{"formula": "intermetallic Ti2NbMg", "sg": "P4/mmm", "xc": "PET-OMat-S (machine-learned potential)", "arithmetic mean of the Voigt and Reuss shear moduli [GPa]": 24.68, "polycrystalline Young's modulus (Hill) [GPa]": 66.06, "elastic constant C11 [GPa]": 110.5, "elastic constant C12 [GPa]": 76.99, "elastic constant C13 [GPa]": 64.16, "elastic constant C33 [GPa]": 60.10}
{"formula": "tungsten hafnium silicide (WHfSi2)", "sg": "P21/m", "xc": "PET-OMat-S (machine-learned potential)", "arithmetic mean of the Voigt and Reuss shear moduli [GPa]": 86.83, "polycrystalline Young's modulus (Hill) [GPa]": 225.0, "Hill-averaged Poisson ratio": 0.295, "polycrystalline P-wave velocity [km s⁻¹]": 5.183, "aggregate shear-wave velocity V_S [km s⁻¹]": 2.793, "θ_D from elastic constants [K]": 371.4}
{"formula": "Zn5SeTe4", "sg": "R-3m", "xc": "PBEsol", "arithmetic mean of the Voigt and Reuss shear moduli [GPa]": 24.44, "polycrystalline Young's modulus (Hill) [GPa]": 65.39, "elastic constant C11 [GPa]": 98.91, "elastic constant C12 [GPa]": 51.16, "elastic constant C13 [GPa]": 51.74, "elastic constant C33 [GPa]": 98.05}
{"formula": "ordered MgS0.2Te0.8", "sg": "R3m", "xc": "MACE-MPA-0 (machine-learned potential)", "arithmetic mean of the Voigt and Reuss shear moduli [GPa]": 13.56, "polycrystalline Young's modulus (Hill) [GPa]": 36.66, "elastic constant C11 [GPa]": 63.71, "elastic constant C12 [GPa]": 32.96, "elastic constant C13 [GPa]": 26.81, "elastic constant C33 [GPa]": 70.29}